Calculated properties

* monoclinic (P21/c) HfO2 with Sr on 3.12% of the cation sites and compensating vacancies on 1.56% of the O sites, stress-free, one quasi-random Hf31SrO63 cell: LDA (remark: not checked against measurements) shortest lattice parameter of the pseudocubic cell 5.060 angstrom, intermediate pseudocubic lattice parameter 5.155 angstrom, largest pseudocubic lattice parameter 5.227 angstrom